Computed values

* tetragonal VIr$_2$Rh (P4/mmm, no. 123), (110) plane strained biaxially by +2%: DFT (r2SCAN) (remark: doubtful) frequency of the lowest Γ-point optical mode (negative values denote imaginary frequencies) 70.62 cm⁻¹
* rhombohedral Pd$_2$Ni$_3$Sn$_2$ (R-3m, no. 166): DFT-PBEsol frequency of the lowest Γ-point optical mode (negative values denote imaginary frequencies) 66.06 cm⁻¹
* V3Zn (Pm-3n), on the lattice of V3Au: MACE-MPA-0 (machine-learned potential) frequency of the lowest Γ-point optical mode (negative values denote imaginary frequencies) -80.23 cm⁻¹
* triclinic ZnTlAlSe$_3$Te (P1, no. 1): hybrid DFT (HSE06) frequency of the lowest Γ-point optical mode (negative values denote imaginary frequencies) 58.11 cm⁻¹
* tetragonal Al$_4$NP$_2$Sb (P-4m2, no. 115), under biaxial strain of +1.6% in the (110) plane, other dimensions fixed: DFT (r2SCAN) frequency of the lowest Γ-point optical mode (negative values denote imaginary frequencies) 76.01 cm⁻¹
* trigonal BaMgAu$_2$Al$_2$ (P-3m1, no. 164): DFT-PBEsol frequency of the lowest Γ-point optical mode (negative values denote imaginary frequencies) 58.71 cm⁻¹
* orthorhombic Nb$_2$Pt$_3$ (Immm, no. 71): DFT (r2SCAN) frequency of the lowest Γ-point optical mode (negative values denote imaginary frequencies) 83.16 cm⁻¹
* TaSi (Pnma): DFT-PBEsol frequency of the lowest Γ-point optical mode (negative values denote imaginary frequencies) 99.55 cm⁻¹
* monoclinic Ge$_3$S$_5$Se (Cm, no. 8): r2SCAN+rVV10 frequency of the lowest Γ-point optical mode (negative values denote imaginary frequencies) 74.95 cm⁻¹
* orthorhombic ordered CdS$_{0.25}$Se$_{0.5}$Te$_{0.25}$ (Pmm2, no. 25): MACE-MPA-0 (machine-learned potential) frequency of the lowest Γ-point optical mode (negative values denote imaginary frequencies) 33.12 cm⁻¹
* orthorhombic CaMgO$_2$ (Pmmn, no. 59), (001) plane strained biaxially by +2.4%: DFT (r2SCAN) frequency of the lowest Γ-point optical mode (negative values denote imaginary frequencies) -94.77 cm⁻¹, ⟨ε$_∞$⟩ 3.381, orientationally averaged refractive index in the long-wavelength limit 1.839
* Y$_2$C electride, +1.5% shear deformation between [11-20] and [1-100]: HISS frequency of the lowest Γ-point optical mode (negative values denote imaginary frequencies) 130.1 cm⁻¹
* ZrTiSe4 (C2/m): rVV10 frequency of the lowest Γ-point optical mode (negative values denote imaginary frequencies) -88.63 cm⁻¹
* cubic ZnAu$_2$Sn (Fm-3m, no. 225): PET-OMat-S (machine-learned potential) frequency of the lowest Γ-point optical mode (negative values denote imaginary frequencies) 53.70 cm⁻¹
* TaMoAs2 (Imm2): PET-OMAD-S (machine-learned potential) frequency of the lowest Γ-point optical mode (negative values denote imaginary frequencies) 122.9 cm⁻¹
* ScPdCuGe2 (I-4m2): hybrid DFT (HSE06) frequency of the lowest Γ-point optical mode (negative values denote imaginary frequencies) 98.28 cm⁻¹
* TlCu3O2 (P2): MACE-MPA-0+D3(BJ) (machine-learned potential) frequency of the lowest Γ-point optical mode (negative values denote imaginary frequencies) 24.19 cm⁻¹
* tetragonal LiCuAl$_2$Se$_4$ (I-4, no. 82): optB88-vdW frequency of the lowest Γ-point optical mode (negative values denote imaginary frequencies) 68.47 cm⁻¹
* hexagonal CsAgTe (P-6m2, no. 187): DFT-PBEsol frequency of the lowest Γ-point optical mode (negative values denote imaginary frequencies) 55.70 cm⁻¹
* InGa2P2As (Cm): PET-OMAD-S (machine-learned potential) frequency of the lowest Γ-point optical mode (negative values denote imaginary frequencies) 65.50 cm⁻¹, κ$_l$,avg (300 K) 23.59 W m⁻¹ K⁻¹, κ$_l$,avg (300 K, no isotope scattering) 23.90 W m⁻¹ K⁻¹
* monoclinic TiHfTaGe$_6$ (P2, no. 3), under 1.5 GPa pressure: DFT-PBEsol frequency of the lowest Γ-point optical mode (negative values denote imaginary frequencies) 82.69 cm⁻¹
* TlMnF6 (R-3): DFT-PBEsol frequency of the lowest Γ-point optical mode (negative values denote imaginary frequencies) 83.76 cm⁻¹
* tetragonal YSc$_2$InN (P4/mmm, no. 123): DFT-PBEsol frequency of the lowest Γ-point optical mode (negative values denote imaginary frequencies) 113.0 cm⁻¹, basal-plane resistivity due to electron-phonon scattering at 300 K 22.93 μΩ-cm, 300 K lattice-scattering resistivity along c 22.49 μΩ-cm, electron-phonon interaction constant lambda 0.178, electron mean free path λ (300 K) 9.707 nm
* cubic YScIrZn (F-43m, no. 216): MACE-MPA-0 (machine-learned potential) frequency of the lowest Γ-point optical mode (negative values denote imaginary frequencies) 62.45 cm⁻¹
* Au3Zn (P63/mmc): DFT-PBEsol frequency of the lowest Γ-point optical mode (negative values denote imaginary frequencies) 15.82 cm⁻¹, basal-plane resistivity due to electron-phonon scattering at 300 K 11.50 μΩ-cm, 300 K lattice-scattering resistivity along c 6.386 μΩ-cm, electron-phonon interaction constant lambda 0.434, electron mean free path λ (300 K) 11.48 nm
* Sc2Hf2O5Se2 (I4/mmm): DFT-PBEsol frequency of the lowest Γ-point optical mode (negative values denote imaginary frequencies) 50.14 cm⁻¹
* tetragonal Ti$_2$NbIr (P4$_2$/mmc, no. 131): SevenNet-l3i5 (machine-learned potential) frequency of the lowest Γ-point optical mode (negative values denote imaginary frequencies) 58.23 cm⁻¹
* hexagonal LaSeF (P6$_3$/mmc, no. 194): DFT (r2SCAN) frequency of the lowest Γ-point optical mode (negative values denote imaginary frequencies) 78.45 cm⁻¹, κ$_l$,avg (300 K) 5.342 W m⁻¹ K⁻¹, phonon thermal conductivity perpendicular to the c-axis at 300 K 5.522 W m⁻¹ K⁻¹, κ$_L$,c(300 K) 4.981 W m⁻¹ K⁻¹, κ$_l$,avg (300 K, no isotope scattering) 5.470 W m⁻¹ K⁻¹
* 2H-GaS, uniaxial [11-20] strain of +1%: r2SCAN+D3(BJ) frequency of the lowest Γ-point optical mode (negative values denote imaginary frequencies) 21.70 cm⁻¹
* monoclinic SrW$_2$O$_6$ (C2/m, no. 12): DFT (r2SCAN) frequency of the lowest Γ-point optical mode (negative values denote imaginary frequencies) 110.2 cm⁻¹
* cubic CdSe (F-43m, no. 216), uniaxial [110] strain of -1.5%: DFT (LDA) frequency of the lowest Γ-point optical mode (negative values denote imaginary frequencies) 177.4 cm⁻¹
* tetragonal ordered Cd$_{0.8}$Hg$_{0.2}$Se (I-4m2, no. 119): DFT (r2SCAN) frequency of the lowest Γ-point optical mode (negative values denote imaginary frequencies) 22.25 cm⁻¹, κ$_l$,avg (300 K) 1.500 W m⁻¹ K⁻¹, phonon thermal conductivity perpendicular to the c-axis at 300 K 1.671 W m⁻¹ K⁻¹, κ$_l$,avg (300 K, no isotope scattering) 1.512 W m⁻¹ K⁻¹